Calculated properties

Formula  Symmetry  System  Functional  Remark  Result
gaseous SiFClBr  -  name: bromochlorofluorosilyl radical  PBE0-D3(BJ)//ωB97X-D3(BJ)  -  adiabatic ionization energy 8.13 eV
step MoCl4* + Zn* → MoCl3* + ZnCl* on Mo(110) with a preadsorbed Zn coverage of 14.3 nm⁻²  -  1.12 nm² cell  RPBE//rev-vdW-DF2  -  activation barrier from the separately adsorbed reactants 0.59 eV
Si monomer on W(110)  -  -  r2SCAN+rVV10  this method missed its lab check on barriers  hopping diffusion barrier in the easiest direction 0.857 eV
gaseous BFI2  -  name: fluorodiiodoborane  ωB97M-V//ωB97X-D3(BJ)  -  change in the cation's energy on relaxing from the neutral's geometry (the cation is rearranged) -0.28 eV
PH3 adsorbed on TiN(111), with a full layer of O in the places of the next N, and H on one O in three  -  coverage 1.08 per nm², intact  rev-vdW-DF2  not checked against measurements; an idealized termination  adsorption energy (negative if bound) -0.34 eV
Pca2₁ Hf0.75Zr0.25O2 with 3.12% Ba on cation sites, compensated by vacancies on 1.56% of O sites  -  stress-free, one quasi-random Hf23Zr8BaO63 cell  r2SCAN+rVV10  -  density 9.231 g/cm³; effective polar phonon frequency 304 cm-1
reaction Ru(acac)3(g) + 2 SiH3Cl(g) → RuSi(s) + 3 CH3CHO(g) + 2 CH3CCH(g) + SiCl2(g) + 3 CO(g) + 7/2 H2(g)  -  acac: acetylacetonate  optB88-vdW//rev-vdW-DF2  this method missed its lab check, putting depositions too far uphill  electronic reaction energy 8.65 eV; reaction free energy with each gas at 1 bar (200 °C) 0.64 eV; reaction free energy with each gas at 1 bar (300 °C) -0.83 eV; reaction free energy with each gas at 1 bar (400 °C) -2.30 eV
reaction GeFBr3(g) + e⁻ → GeFBr2⁺(g) + Br⁻(g) + e⁻  -  -  PBE0-D3(BJ)//ωB97X-D3(BJ)  not checked against measurements  thermochemical threshold energy at 0 K 8.45 eV
a-InGaZnO (In:Ga:Zn = 1:1:4)  -  Zn atom (neighbours O at 1.91, 1.98 and 2.06 Å; nearest metal Zn at 2.86 Å; 1.83 Å from the defect) with the most spin in its sphere at an O vacancy (charge +1; the missing O was bonded to 4 Zn; nearest metals Zn at 1.8 Å, Zn at 1.9 Å, Zn at 2.0 Å, Zn at 2.3 Å and Ga at 3.5 Å)  DFT (r2SCAN)  not checked against measurements; a learned potential made the glass; the isotropic part lacks core polarization; this form is never the stable one in HSE06  isotropic ⁶⁷Zn hyperfine coupling 220 MHz; principal ⁶⁷Zn hyperfine value (smallest in size) 210 MHz; principal ⁶⁷Zn hyperfine value (middle in size) 212 MHz; principal ⁶⁷Zn hyperfine value (largest in size) 239 MHz
SiH2I2(ads) on clean Rh(111)  -  coverage 1.01 per nm², reacted: split into SiH (on Rh), H (on Rh) and 2 × I (on Rh), 1 Si-H and 2 I-Si bonds opened  vdW-DF2  the same calculation in r2SCAN+rVV10 missed its lab check  reactive adsorption energy from the gas (negative if exothermic) -3.68 eV
wurtzite GaN  P63mc  B on Ga's site next to a vacancy of Ga, net spin 1 μB at charge -2 and 0 μB at charge -3  HISS  this method missed its lab check  transition level above valence band (-2/-3) 2.74 eV; transition level below conduction band (-2/-3) 1.32 eV
CsCl-structured NiAl(110) with 1 Ru adatom/cell  -  93 Å² surface cell  r2SCAN + Boltzmann transport  this method missed its lab check on pure metals; a lower electronic state was found but not used  diffuseness 1 - p of electron scattering (share of drift momentum lost, 0 if specular) 0.658; added resistivity times thickness per surface of a thick film (averaged over current directions) 9.12 μΩ cm nm; added resistivity times thickness per surface of a thick film (current along [001]) 5.69 μΩ cm nm; added resistivity times thickness per surface of a thick film (current along [1-10]) 12.57 μΩ cm nm; diffuse-scattering cross-section per defect 42.1 Å²; rise in resistivity times thickness over the clean surface's, scaled to one defect per nm² 5.83 μΩ cm nm
gas-phase reaction Al(CH3CH(CH2)CH3)2Cp → Al(CH3CH(CH2)CH3)(CH3)Cp + CH3CHCH2  -  -  ωB97M(2)//PBE0-D3(BJ)  the same calculation in ωB97M-V missed its lab check on main-group barriers; a bond opens before this saddle, over an unknown barrier  activation enthalpy at 298 K (one step) 185.0 kJ/mol
HCl/Si(111):H, with each top-layer Si bonded to a single H  -  coverage 0.87 per nm², intact  r2SCAN+rVV10  -  shortest nonbonded distance from adsorbate H to surface H 1.85 Å; largest change in Cl-H bond length on adsorption 0.009 Å
c-[C(CHC)CHCCHCHCH]* + O* → c-[C(CHC)CCCHCHCH]* + OH* on Ru(0001)  -  -  r2SCAN+rVV10//rev-vdW-DF2  not checked against measurements  reaction energy (each species adsorbed separately) 1.05 eV
gas-phase formation of HfHI3 and BH2I from HfI4 and BH3 via ligand exchange  -  -  collision-limit rate theory on PBE0-D3(BJ)//ωB97X-D3(BJ)  not checked against measurements; no saddle was found, and the real rate may be far lower  log10 of an upper bound on the rate constant in cm³ molecule⁻¹ s⁻¹ (100 °C, high-pressure limit) -23.7; log10 of an upper bound on the rate constant in cm³ molecule⁻¹ s⁻¹ (200 °C, high-pressure limit) -20.2; log10 of an upper bound on the rate constant in cm³ molecule⁻¹ s⁻¹ (300 °C, high-pressure limit) -17.8; log10 of an upper bound on the rate constant in cm³ molecule⁻¹ s⁻¹ (400 °C, high-pressure limit) -16.2